Simulation summary

At the DD-PBE0 on HSE06 geometries level, a defect pair of gallium at a substitutional site and selenium at a substitutional site (Ga_Si–Se_Si) in elemental silicon (charge 0, spin 1/2, about C3v symmetry, nucleus: Se with 3 Si at 2.49 Å and 1 Ga at 2.63 Å, part of the defect, 2.49 Å from the atom with the most spin) (remark: probably depends on the cell's size) shows a net spin on the atom (in its Voronoi cell) of 0.038 electrons.
At the PBEsol on HSE06 geometries level, a defect pair of a carbon-for-oxygen substitution and a tungsten-for-hafnium substitution (C_O–W_Hf) in ordered Hf₀.₅Zr₀.₅O₂ (Pc, No. 7) (polar orthorhombic phase, Hf and Zr in alternate (001) planes, charge +1, spin 1/2, on the O site with 2 Hf and 1 Zr at a mean 2.11 Å, about C1 symmetry, nucleus: Zr with 6 O at 2.03 to 2.26 Å and 1 C at 2.36 Å, 2.36 Å from the atom with the most spin) (remark: this charge is never the stable one) shows a net spin on the atom (in its Voronoi cell) of -0.001 electrons.
According to HSE06, a defect pair of an yttrium-for-hafnium substitution and a zirconium-for-hafnium substitution (Y_Hf–Zr_Hf) in orthorhombic hafnium dioxide (Pca2₁, No. 29) (charge 0, spin 1/2, about C1 symmetry, nucleus: Hf with 7 O at 2.03 to 2.25 Å, 2.25 Å from the atom with the most spin) (remark: the electron may be partly the host's own) has a net spin on the atom (in its Voronoi cell) of -0.005 electrons and a net d spin on the atom (in its PAW sphere) of -0.005 electrons.
At the HSE06 level, a copper-for-silicon substitution (Cu_Si) in zincblende carborundum (3C polytype, charge 0, spin 3/2, about Td symmetry, nucleus: Si with 4 C at 1.86 to 1.89 Å, 3.09 Å from the atom with the most spin, mean of 12 alike) shows a net spin on the atom (in its Voronoi cell) of 0.011 electrons, a net s spin on the atom (in its PAW sphere) of -0.002 electrons, a net p spin on the atom (in its PAW sphere) of -0.002 electrons and a net d spin on the atom (in its PAW sphere) of 0.009 electrons.
At the PBEsol on HSE06 geometries level, cobalt at a substitutional site (Co_Ge) in germanium (at the measured lattice, charge 0, spin 1/2, about C3v symmetry, nucleus: Ge with 4 Ge at 2.45 Å, 6.18 Å from the atom with the most spin, mean of 3 alike) (remark: another electronic state than HSE06's; may be spin-contaminated) shows a net spin on the atom (in its Voronoi cell) of 0.011 electrons.
According to DD-PBE0 on HSE06 geometries, a lead-for-zirconium substitution (Pb_Zr) in baddeleyite (zirconium oxide) (charge +1, spin 1/2, about C1 symmetry, nucleus: Pb with 7 O at 2.09 to 2.49 Å, part of the defect, 2.49 Å from the atom with the most spin) has a net spin on the atom (in its Voronoi cell) of 0.000 electrons.
At the r²SCAN on HSE06 geometries level, B on Ga's site next to Mn on Ga's site in wurtzite GaN (P63mc) (charge +1, spin 3/2, about C1 symmetry, nucleus: Mn with 4 N at 1.87 to 1.94 Å, part of the defect and with the most spin) shows a net spin on the atom (in its Voronoi cell) of 2.933 electrons.
According to PBEsol on HSE06 geometries, a defect pair of a carbon-for-phosphorus substitution and a phosphorus monovacancy (C_P–V_P) in indium(III) phosphide (charge +1, spin 1/2, about Cs symmetry, nucleus: In with 4 P at 2.55 to 2.58 Å, 4.1 Å from the atom with the most spin) (remark: this charge is never the stable one) has a net spin on the atom (in its Voronoi cell) of 0.009 electrons.